DFT results

PtCo5Al6 in Cmmm
functional: DFT-LDA
remark: doubtful: it includes the strain energy of another functional's geometry
formation energy: -0.72 eV/atom

scheelite-type calcium molybdenum oxide in I4₁/a, calcium-site scandium (ScCa), 1 out of 8
functional: DFT-LDA
remark: doubtful
net spin moment of the cell: 0.344 μB
largest spin moment on one atom: 0.115 μB

FeNi₃S₄ (iron nickel sulfide) in P4̄3m, neutral iron-site vacancy (VFe), periodic cell with 32 atoms
functional: PBEsol+DMFT
largest lasting moment of a d shell in the paramagnet: 0.816 μB
largest instantaneous moment of a d shell: 1.983 μB

W₂V₂S₅Te₃ in Pm
functional: DFT-LDA
density of states within about 0.4 eV of the Fermi level: 0.569 states/eV per atom

MnCo₅Ga₂ intermetallic in I4/mmm, (100)-oriented surface, 10.0 Å thick film
functional: DFT (r2SCAN)
density of states within about 0.2 eV of the Fermi level: 0.620 states/eV per atom
spin polarisation near the Fermi level: -31.09 %
largest spin moment on one atom: 3.764 μB

BaAg₄Zn₄ intermetallic in I4/m, (001)-oriented surface, 9.1 Å thick film
functional: DFT (PBEsol)
remark: doubtful
density of states within about 0.2 eV of the Fermi level: 0.397 states/eV per atom

Y2ScInN4 in Pmm2, (100) surface, 11.9 Å film
functional: DFT (PBEsol)
surface energy: 1.00 J/m2

SrAgCu intermetallic, slab model of the (112̄0) surface, ~11 Å thick, outermost Ag replaced by Pd
functional: hybrid DFT (HSE06)
remark: doubtful
density of states within about 0.2 eV of the Fermi level: 0.292 states/eV per atom

Co₃CuAl₄ intermetallic in P2/m, (110)-oriented surface, 4.6 Å thick film
functional: hybrid DFT (HSE06)
density of states within about 0.2 eV of the Fermi level: 0.258 states/eV per atom
spin polarisation near the Fermi level: 25.74 %
largest spin moment on one atom: 1.631 μB

HfTi3Sn2 in Amm2
functional: DFT (r2SCAN)
density: 8.083 g/cm³
mean distance to the nearest neighbour: 2.801 Å
mean distance from Ti to its 11 nearest neighbours: 3.046 Å
mean distance from Hf to its 11 nearest neighbours: 2.987 Å

La3Ir2PtSn3 in P-62m, (10-10) surface, 19.4 Å film
functional: hybrid DFT (HSE06)
remark: doubtful: it includes the strain energy of another functional's geometry
surface energy: 1.13 J/m2

TaVW₄Mo₂ intermetallic in P4̄m2, tantalum-site niobium (Nb_{Ta}), 1 out of 4
functional: DFT (r2SCAN)
substitution energy: 0.13 eV

LiInSi2O6 in C2/c, Sn substituting for In, 1 in 4
functional: DFT (r2SCAN)
net spin moment of the cell: 1 μB
largest spin moment on one atom: 0.229 μB

Zr₅C₂N₃ in I4/mmm, (110)-oriented surface, 4.6 Å thick film
functional: DFT (r2SCAN)
surface energy: 1.69 J/m2

Mg₄La₂PtAg intermetallic in Amm2, (010)-oriented surface, 6.6 Å thick film
functional: HISS
remark: doubtful: it includes the strain energy of another functional's geometry
surface energy: 0.95 J/m2

Ta5VMo4 in P4/mmm
functional: hybrid DFT (HSE06)
computed band gap: 0.00 eV

Nb₃S₄ (niobium sulfide) in P6₃/m, sulfur-site boron (BS) (6-fold site), 1 out of 16
functional: DFT (r2SCAN)
substitution energy: 2.43 eV

HfTaSSe₃ in Pm, 2D sheet, 1L
functional: r2SCAN+D3(BJ)
cleavage energy: 0.39 J/m2

ScHf₄Zn₅ intermetallic in P4/mmm, (110)-oriented surface, 6.9 Å thick film
functional: DFT (r2SCAN)
surface energy: 1.81 J/m2

Hg₃SSeTe in Imm2, neutral mercury-site vacancy (VHg) (next to 2 Se and 2 Te), periodic cell with 30 atoms
functional: hybrid DFT (HSE06)
computed widest gap near the Fermi level: 0.531 eV
computed gap between filled and empty levels: 0.531 eV

Sc₄Ni₅Zn intermetallic in P4/mmm, (110)-oriented surface, 6.6 Å thick film
functional: DFT (PBEsol)
density of states within about 0.2 eV of the Fermi level: 0.666 states/eV per atom

Hf₃N (hafnium nitride) in R3̄c, hafnium-site zirconium (ZrHf), 1 out of 24
functional: hybrid DFT (HSE06)
substitution energy: -0.03 eV

TaWMo₃N₅ (tantalum tungsten molybdenum nitride) in P3m1, neutral nitrogen-site vacancy (VN) (site 3 of 5), periodic cell with 40 atoms
functional: DFT (r2SCAN)
density of states within about 0.4 eV of the Fermi level: 0.467 states/eV per atom

SrHOI in P6₃mc, neutral iodine self-interstitial (Iᵢ), periodic cell with 32 atoms
functional: vdW-DF-C09
net spin moment of the cell: 1 μB
largest spin moment on one atom: 0.363 μB